First-principles data

cobalt monosilicide [No. 198], V_Si–H complex, H adjacent to 3 Co
functional: RPBE on rescaled r2SCAN geometries
remark: not checked against measurements
ZPE-uncorrected E_bind(H_i–vacancy) with attraction taken as positive: 1.25 eV
H–vacancy binding energy (relative to interstitial H, positive for attraction, with r2SCAN ZPE correction): 1.26 eV

titanium silicocarbide [No. 194], V_C–H complex, H adjacent to 6 Ti
functional: r2SCAN
remark: not checked against measurements
ZPE-uncorrected E_bind(H_i–vacancy) with attraction taken as positive: 1.26 eV
interstitial H–vacancy binding energy including zero-point energy (positive = attractive): 1.24 eV

N5Ta4 [No. 87], V_Ta–H complex, H adjacent to 1 N
functional: r2SCAN+rVV10 on rescaled r2SCAN geometries
remark: not checked against measurements
ZPE-uncorrected E_bind(H_i–vacancy) with attraction taken as positive: 1.18 eV
H–vacancy binding energy (relative to interstitial H, positive for attraction, with r2SCAN ZPE correction): 1.19 eV